{"compound": "zinc blende InP", "system": "vacant phosphorus site (VP), charge +2, spin 1/2, about C3v symmetry, nucleus: P with 4 In at 2.51 to 2.59 Å, 2.51 Å from the atom with the most spin, mean of 3 alike", "method": "DD-PBE0 on HSE06 geometries", "remark": "this charge is never the stable one; the isotropic part lacks core polarization", "isotropic component of the phosphorus-31 hyperfine tensor [MHz]": 4.41, "³¹P dipolar HFC A_dip (A∥ = A_iso + 2A_dip) [MHz]": 6.73}
{"compound": "zinc blende GaP", "system": "vacant phosphorus site (VP), charge 0, spin 1/2, about Cs symmetry, nucleus: P with 4 Ga at 2.35 to 2.37 Å, 2.35 Å from the atom with the most spin, mean of 2 alike", "method": "DD-PBE0 on HSE06 geometries", "remark": "this charge is never the stable one; the isotropic part lacks core polarization", "isotropic component of the phosphorus-31 hyperfine tensor [MHz]": 75.1, "³¹P dipolar HFC A_dip (A∥ = A_iso + 2A_dip) [MHz]": 12.0}